Computed values

compound; symmetry; system; method; remark; result
Zr4TiAg; P4/mmm; -; PET-OMat-S (machine-learned potential); without LO-TO splitting; ω_max(Γ) 208 cm-1
Mo3Rh; Pm-3n; on the lattice of Nb3Rh; r2SCAN meta-GGA; -; average DOS within approximately ±0.2 eV of the Fermi level 1.419 states/eV per atom
half-Heusler MgPtSb; -; +1% biaxial strain in the (110) plane; PET-OMat-S (machine-learned potential); without LO-TO splitting; ω_max(Γ) 226 cm-1
Mg2Zn3O5; I4/mmm; +2% biaxial strain in the (001) plane; r2SCAN meta-GGA; -; "a-axis lattice constant 3.065 Å; lattice constant c 20.84 Å; density 5.507 g cm⁻³; ⟨d_NN⟩ 2.081 Å; smallest first-neighbour distance of zinc 2.081 Å; longest Zn bond length in the first coordination shell 2.168 Å"
Mg4ZnCdO6; C2/m; -; DFT (PBEsol); without LO-TO splitting; ω_max(Γ) 603 cm-1
SnHgS2; R3m; -; PET-OMAD-S (machine-learned potential); -; formation energy per atom -0.3 eV/atom
SnPb4Se2Te3; R3m; -; DFT (PBEsol); doubtful: the gap is so narrow that the bands may be inverted; directional harmonic mean hole mass ⟨1/m_h*⟩⁻¹ 0.106 m₀
TiTaNbIr; F-43m; -1.5% biaxial strain in the (001) plane; PET-MAD-S 1.6 (machine-learned potential); -; lowest zone-center optical phonon frequency (negative if imaginary) 129.4 cm-1
Ni2InSn; P6_3/mmc; -; DFT-LDA; -; average DOS within approximately ±0.2 eV of the Fermi level 0.336 states/eV per atom
GaAlAsBi; P3m1; -; PET-OMAD-S (machine-learned potential); without LO-TO splitting; ω_max(Γ) 305 cm-1
Mg2Y2LuIn; P-3m1; -; BLYP; -; mean atomic volume 27 Å³/atom
Ca5VO6; C2/m; +2% uniaxial strain along [010], other dimensions held; r2SCAN meta-GGA; not the ground state; lowest zone-center optical phonon frequency (negative if imaginary) 180.5 cm-1
CsKH2; R3m; -; WC; -; effective mass of electrons 0.45 m₀
Cu2HgPbS4; I-42m; -; DFT-LDA; -; average DOS within approximately ±0.2 eV of the Fermi level 0.290 states/eV per atom
SrCa2NAs; P4/mmm; -; DFT (PBEsol); doubtful: the gap is so narrow that the bands may be inverted; effective mass of electrons 0.11 m₀
CaHfGeO5; C2/c; +1% biaxial strain in the (001) plane; HSE06 hybrid DFT; -; computed E_g^dir 5.605 eV